{"compound": "the reaction CH3CH2OH* → CH3CHOH* + H* on Ru(0001) precovered with 2.0 CH2CHCHCH2 per nm²", "system": "1.02 nm² cell", "method": "optB88-vdW//rev-vdW-DF2", "remark": "the same calculation in rev-vdW-DF2 missed its lab check on clean surfaces' barriers; it binds differently on the clean surface", "ΔE_TS relative to the clean surface (gas-phase reference for both) [eV]": 0.23}
{"compound": "the reaction TaCl5* → TaCl4* + Cl* on Si-terminated TaSi2(10-12) precovered with 7.9 Cl per nm²", "system": "1.53 nm² cell", "method": "RPBE//rev-vdW-DF2", "remark": "the layer has a lower arrangement that the search missed; the saddle has no imaginary mode on a rigid slab; the surface itself rearranges; counts from the reactant's rearranged layer; the top may be too high, as its layer is in a higher form than the reactant's; may include a further rebuilding of the surface; it binds differently on the clean surface", "ΔE_TS relative to the clean surface (gas-phase reference for both) [eV]": 3.43}